formula & system & method & height h of Ta above the top atoms of the bare surface [Å] & Ta displacement from the ideal lattice site [Å] & nearest Ta–Si separation [Å] & nearest Ta–Ti separation [Å] & q_Bader(Ta) [e] & maximum relaxation distance of any host atom [Å] \\
\hline
Si/Ti-terminated C54-TiSi2(131) with one Si atom 2.8 Å below the surface replaced by Ta & lattice constants ordered a < b < c & rev-vdW-DF2 & -2.95 & 0.22 & 2.62 & 2.65 & 0.33 & 0.23 \\